## SnCo₃MnV [P3m1]
PBEsol results
smallest principal value of the phonon-limited resistivity tensor at 300 K: 31.97 uOhm cm
mean spin polarization of the phonon-limited electrical conductivity: 100 %
magnitude of the average transport spin polarization (electron–phonon scattering only): 100 %
maximum spin polarization of the phonon-limited current over all directions: 100 %

## Rh₂YbSi₂ [I4/mmm]
PBEsol results
smallest principal value of the phonon-limited resistivity tensor at 300 K: 5.99 uOhm cm
ratio of the resistivity along the least conductive direction to that along the most conductive: 1.93
phonon-limited electrical resistivity at 77 K from the Ziman formula: 1.17 uOhm cm
phonon-limited temperature coefficient of resistivity α (300 K): 0.39 % per K
electron mean free time in the Drude model at 300 K: 33.8 fs
ħω_p (PBEsol): 4.05 eV

## LiBaAuSnAs [P4/nmm]
PBEsol results
smallest principal value of the phonon-limited resistivity tensor at 300 K: 24.26 uOhm cm
ratio of the resistivity along the least conductive direction to that along the most conductive: 5.57
phonon-limited electrical resistivity at 77 K from the Ziman formula: 6.83 uOhm cm
phonon-limited temperature coefficient of resistivity α (300 K): 0.35 % per K
electron mean free time in the Drude model at 300 K: 10.3 fs
ħω_p (PBEsol): 3.76 eV

## ZrAl3-type InPd₃ [I4/mmm]
r2SCAN results
smallest principal value of the phonon-limited resistivity tensor at 300 K: 8.32 uOhm cm
ratio of the resistivity along the least conductive direction to that along the most conductive: 1.12
r2SCAN electron-phonon resistivity at 77 K in the Ziman approximation: 1.61 uOhm cm
temperature coefficient of resistivity (TCR) due to electron-phonon scattering at 300 K, calculated with r2SCAN: 0.35 % per K
Drude momentum relaxation time at T = 300 K calculated with r²SCAN: 53.9 fs
r2SCAN plasma frequency: 3.24 eV

## Zn₂CsSb₂ [I4/mmm]
r2SCAN results
smallest principal value of the phonon-limited resistivity tensor at 300 K: 25.46 uOhm cm
ratio of the resistivity along the least conductive direction to that along the most conductive: 97.67
r2SCAN electron-phonon resistivity at 77 K in the Ziman approximation: 8.59 uOhm cm
temperature coefficient of resistivity (TCR) due to electron-phonon scattering at 300 K, calculated with r2SCAN: 0.34 % per K
Drude momentum relaxation time at T = 300 K calculated with r²SCAN: 8.7 fs
r2SCAN plasma frequency: 3.84 eV

## CaPtGe [I41md]
PBEsol results
smallest principal value of the phonon-limited resistivity tensor at 300 K: 80.37 uOhm cm
ratio of the resistivity along the least conductive direction to that along the most conductive: 1.14
phonon-limited electrical resistivity at 77 K from the Ziman formula: 17.24 uOhm cm
phonon-limited temperature coefficient of resistivity α (300 K): 0.35 % per K
electron mean free time in the Drude model at 300 K: 6.1 fs
ħω_p (PBEsol): 3.09 eV

## Ga₂ZnZr [P4/mmm]
PBEsol results
smallest principal value of the phonon-limited resistivity tensor at 300 K: 6.98 uOhm cm
ratio of the resistivity along the least conductive direction to that along the most conductive: 1.10
phonon-limited electrical resistivity at 77 K from the Ziman formula: 1.07 uOhm cm
phonon-limited temperature coefficient of resistivity α (300 K): 0.366 % per K
electron mean free time in the Drude model at 300 K: 18.3 fs
ħω_p (PBEsol): 6.00 eV

## GaZnPt [F-43m]
PBEsol results
smallest principal value of the phonon-limited resistivity tensor at 300 K: 8.74 uOhm cm
ratio of the resistivity along the least conductive direction to that along the most conductive: 1.00
line resistivity at 8 nm linewidth and 300 K (square cross-section): 20.6 uOhm cm

## ε-TiH₂ [I4/mmm]
PBEsol results
smallest principal value of the phonon-limited resistivity tensor at 300 K: 21.11 uOhm cm
ratio of the resistivity along the least conductive direction to that along the most conductive: 1.10
phonon-limited electrical resistivity at 77 K from the Ziman formula: 3.14 uOhm cm
phonon-limited temperature coefficient of resistivity α (300 K): 0.39 % per K
electron mean free time in the Drude model at 300 K: 21.0 fs
ħω_p (PBEsol): 3.21 eV

## RhIrBeSi [F-43m]
PBEsol results
smallest principal value of the phonon-limited resistivity tensor at 300 K: 10.81 uOhm cm
ratio of the resistivity along the least conductive direction to that along the most conductive: 1.00
phonon-limited electrical resistivity at 77 K from the Ziman formula: 1.50 uOhm cm
phonon-limited temperature coefficient of resistivity α (300 K): 0.391 % per K
electron mean free time in the Drude model at 300 K: 19.4 fs
ħω_p (PBEsol): 4.83 eV

## SrNiP [P-6m2]
PBEsol results
smallest principal value of the phonon-limited resistivity tensor at 300 K: 12.58 uOhm cm
ratio of the resistivity along the least conductive direction to that along the most conductive: 16.06
phonon-limited electrical resistivity at 77 K from the Ziman formula: 2.39 uOhm cm
phonon-limited temperature coefficient of resistivity α (300 K): 0.38 % per K
electron mean free time in the Drude model at 300 K: 13.4 fs
ħω_p (PBEsol): 4.47 eV

## A15 SnZr₃
PBEsol results
smallest principal value of the phonon-limited resistivity tensor at 300 K: 85.23 uOhm cm
ratio of the resistivity along the least conductive direction to that along the most conductive: 1.00
phonon-limited electrical resistivity at 77 K from the Ziman formula: 15.50 uOhm cm
phonon-limited temperature coefficient of resistivity α (300 K): 0.35 % per K
electron mean free time in the Drude model at 300 K: 3.8 fs
ħω_p (PBEsol): 3.88 eV

## B27 TiSi
r2SCAN results
smallest principal value of the phonon-limited resistivity tensor at 300 K: 20.27 uOhm cm

## Li2CdAl [F-43m]
PBEsol results
smallest principal value of the phonon-limited resistivity tensor at 300 K: 6.61 uOhm cm
ratio of the resistivity along the least conductive direction to that along the most conductive: 1.00
phonon-limited electrical resistivity at 77 K from the Ziman formula: 0.80 uOhm cm
phonon-limited temperature coefficient of resistivity α (300 K): 0.39 % per K
electron mean free time in the Drude model at 300 K: 15.9 fs
ħω_p (PBEsol): 6.82 eV

## PtBaC₃ [P6/mmm]
PBEsol results
smallest principal value of the phonon-limited resistivity tensor at 300 K: 4.81 uOhm cm
ratio of the resistivity along the least conductive direction to that along the most conductive: 20.71
phonon-limited electrical resistivity at 77 K from the Ziman formula: 1.17 uOhm cm
phonon-limited temperature coefficient of resistivity α (300 K): 0.483 % per K
electron mean free time in the Drude model at 300 K: 41.8 fs
ħω_p (PBEsol): 4.08 eV

## α-MoSi2 [I4/mmm]
PBEsol results
smallest principal value of the phonon-limited resistivity tensor at 300 K: 11.62 uOhm cm
ratio of the resistivity along the least conductive direction to that along the most conductive: 1.43
line resistivity at 8 nm linewidth and 300 K (square cross-section): 23.3 uOhm cm

## half-Heusler RuZrSb
PBEsol results
smallest principal value of the phonon-limited resistivity tensor at 300 K: 55.84 uOhm cm
ratio of the resistivity along the least conductive direction to that along the most conductive: 1.00
phonon-limited electrical resistivity at 77 K from the Ziman formula: 9.16 uOhm cm
phonon-limited temperature coefficient of resistivity α (300 K): 0.36 % per K
electron mean free time in the Drude model at 300 K: 5.3 fs
ħω_p (PBEsol): 4.08 eV

## Pd₂LuLi [P4/mmm]
PBEsol results
smallest principal value of the phonon-limited resistivity tensor at 300 K: 7.74 uOhm cm
ratio of the resistivity along the least conductive direction to that along the most conductive: 1.69
phonon-limited electrical resistivity at 77 K from the Ziman formula: 1.96 uOhm cm
phonon-limited temperature coefficient of resistivity α (300 K): 0.36 % per K
electron mean free time in the Drude model at 300 K: 28.3 fs
ħω_p (PBEsol): 4.03 eV

## MnAs₂ [Pnnm]
PBEsol results
smallest principal value of the phonon-limited resistivity tensor at 300 K: 100.35 uOhm cm
mean spin polarization of the phonon-limited electrical conductivity: -100 %
magnitude of the average transport spin polarization (electron–phonon scattering only): 100 %
maximum spin polarization of the phonon-limited current over all directions: 100 %

## CrB-type YGe [Cmcm]
PBEsol results
smallest principal value of the phonon-limited resistivity tensor at 300 K: 12.46 uOhm cm
ratio of the resistivity along the least conductive direction to that along the most conductive: 6.54
line resistivity at 8 nm linewidth and 300 K (square cross-section): 18.5 uOhm cm

## Zr₂B₂S [P-6m2]
PBEsol results
smallest principal value of the phonon-limited resistivity tensor at 300 K: 11.98 uOhm cm
ratio of the resistivity along the least conductive direction to that along the most conductive: 1.79
phonon-limited electrical resistivity at 77 K from the Ziman formula: 0.96 uOhm cm
phonon-limited temperature coefficient of resistivity α (300 K): 0.46 % per K
electron mean free time in the Drude model at 300 K: 41.8 fs
ħω_p (PBEsol): 2.89 eV

## InRh₂Sc [P4/mmm]
r2SCAN results
smallest principal value of the phonon-limited resistivity tensor at 300 K: 10.87 uOhm cm
ratio of the resistivity along the least conductive direction to that along the most conductive: 14.10
r2SCAN electron-phonon resistivity at 77 K in the Ziman approximation: 2.59 uOhm cm
temperature coefficient of resistivity (TCR) due to electron-phonon scattering at 300 K, calculated with r2SCAN: 0.36 % per K
Drude momentum relaxation time at T = 300 K calculated with r²SCAN: 26.2 fs
r2SCAN plasma frequency: 3.45 eV

## CaRh2Ge2 [I4/mmm]
PBEsol results
smallest principal value of the phonon-limited resistivity tensor at 300 K: 8.94 uOhm cm
ratio of the resistivity along the least conductive direction to that along the most conductive: 1.98
phonon-limited electrical resistivity at 77 K from the Ziman formula: 2.02 uOhm cm
phonon-limited temperature coefficient of resistivity α (300 K): 0.36 % per K
electron mean free time in the Drude model at 300 K: 19.8 fs
ħω_p (PBEsol): 4.30 eV

## ReZrSi [P-62m]
PBEsol results
smallest principal value of the phonon-limited resistivity tensor at 300 K: 25.75 uOhm cm
ratio of the resistivity along the least conductive direction to that along the most conductive: 2.47
phonon-limited electrical resistivity at 77 K from the Ziman formula: 4.69 uOhm cm
phonon-limited temperature coefficient of resistivity α (300 K): 0.393 % per K
electron mean free time in the Drude model at 300 K: 23.4 fs
ħω_p (PBEsol): 2.22 eV